- cubic RbMgF<sub>3</sub> (Pm-3m): DFT (LDA) average electron effective mass 0.46 m_0